Calculated properties

[PBEsol] Li3ClI2 in Imm2, (100) surface, 4.3 Å film: surface energy γ = 0.14 J/m²
[PBEsol] monoclinic WAlO4 in C2/m, #12, (110) slab, 14.5 Å thick film: surface energy γ = 1.56 J/m²
[rev-vdW-DF2] monoclinic La2PdIn2 in C2/m, #12, (010) slab, 4.0 Å thick film: surface energy γ = 1.02 J/m²
[PBEsol] orthorhombic Ra2AuO3 in Immm, #71, (010) slab, 8.9 Å thick film: surface energy γ = 0.40 J/m²
[SevenNet-0 (machine-learned potential)] monoclinic ordered ScPtGa1.5Al0.5 in Cm, #8, (010) slab, 6.3 Å thick film: surface energy γ = 1.17 J/m²
[PET-OMat-S (machine-learned potential)] NpPd2Si2 in I4/mmm, (100) surface, 6.0 Å film (remark: not the ground state): surface energy γ = 1.48 J/m²
[r2SCAN] rhombohedral cadmium monosulfide in R3m, #160, (11-20) slab, 8.2 Å thick film: surface energy γ = 0.43 J/m²
[PBEsol+SOC] tetragonal Ti2VSn in P4/mmm, #123, (110) slab, 4.7 Å thick film: surface energy γ = 1.66 J/m²
[PBEsol] orthorhombic ScAgSe2 in P2_12_12_1, #19, (001) slab, 6.5 Å thick film: surface energy γ = 0.41 J/m²
[HSE06] Mg2Pt3Pd8 in P-1, (010) surface, 11.8 Å film (remark: doubtful: it includes the strain energy of another functional's geometry): surface energy γ = 1.58 J/m²
[r2SCAN] Ti3Sn in Cmcm, (110) surface, 15.0 Å film: surface energy γ = 1.66 J/m²
[HSE06] MgLa2 in P4/mmm, (110) surface, 10.6 Å film (remark: doubtful: it includes the strain energy of another functional's geometry): surface energy γ = 0.77 J/m²
[HSE06] orthorhombic IrIn2O6 in Pnnm, #58, (001) slab, 17.4 Å thick film (remark: doubtful: it includes the strain energy of another functional's geometry): surface energy γ = 1.44 J/m²
[r²SCAN+rVV10] rhombohedral MgNi2Cu3 in R-3m, #166, (0001) slab, 18.8 Å thick film: surface energy γ = 1.48 J/m²
[SevenNet-l3i5 (machine-learned potential)] monoclinic Rb2TeO2F4 in C2/m, #12, (110) slab, 20.7 Å thick film: surface energy γ = 0.15 J/m²
[PBEsol] rhombohedral ordered Cd0.5Zn0.5Se0.75Te0.25 in R3m, #160, (11-20) slab, 4.2 Å thick film: surface energy γ = 0.27 J/m²
[SevenNet-l3i5+D3(BJ) (machine-learned potential)] tetragonal NbVO5 in P4/nmm, #129, (100) slab, 16.9 Å thick film: surface energy γ = 0.78 J/m²
[BLYP+D3(BJ)] cubic Cs2PoI6 in Fm-3m, #225, (111) slab, 13.5 Å thick film: surface energy γ = 0.25 J/m²
[r²SCAN+SOC] monoclinic Mg2Nb2O7 in C2/m, #12, (110) slab, 5.2 Å thick film (remark: doubtful: it includes the strain energy of another functional's geometry): surface energy γ = 0.86 J/m²
[PBEsol] Li3As in P63/mmc, (0001) surface, 7.8 Å film: surface energy γ = 0.48 J/m²
[r²SCAN+rVV10] orthorhombic LiFeO3 in Pnna, #52, (100) slab, 4.8 Å thick film (remark: not the ground state; doubtful: it includes the strain energy of another functional's geometry): surface energy γ = 1.37 J/m²
[PET-OMat-S (machine-learned potential)] tetragonal CrAl in P4/nmm, #129, (001) slab, 11.6 Å thick film: surface energy γ = 1.10 J/m²
[r2SCAN] La2PtSe in R-3m, (10-10) surface, 12.0 Å film: surface energy γ = 1.09 J/m²
[PBEsol] CaLa4Zn5 in P4/mmm, (101) surface, 10.8 Å film: surface energy γ = 1.11 J/m²